DFT results

polar tetragonal (P4mm) KNbO3(001) slab between the (001) faces of two short-circuited silver electrodes, 17 cation planes thick, ending in NbO2, fcc Ag strained to fit the film, started as one domain, polarity named as it started, planes counted from the interface that the polarization points away from by r²SCAN+rVV10 (remark: not checked against measurements; the film split into two opposed domains, so its polarization and field are only means) → out-of-plane polar offset Δz(cation–anion) at cation plane 13 -0.12 Å, out-of-plane polar offset Δz(cation–anion) at cation plane 14 -0.10 Å, out-of-plane polar offset Δz(cation–anion) at cation plane 15 -0.19 Å, out-of-plane polar offset Δz(cation–anion) at cation plane 16 -0.14 Å, out-of-plane polar offset Δz(cation–anion) at cation plane 17 -0.23 Å